Simulation summary

tetragonal ThSiTe (I4/mmm) by DFT (r2SCAN) → density 7.98 g cm⁻³, decomposition energy (negative if stable) 32 meV atom⁻¹, E_coh 5.30 eV per atom, electronic density of states at the Fermi level N(E_F) 0.20 per eV per atom; vs measured: ThSiTe (tetragonal, P4/nmm): density 7.97 g/cm³ (powder, directly measured)
tetragonal LaNiSb2 (P4/nmm) by DFT (r2SCAN) → density 7.43 g cm⁻³, decomposition energy (negative if stable) 43 meV atom⁻¹, E_coh 4.27 eV per atom, electronic density of states at the Fermi level N(E_F) 0.66 per eV per atom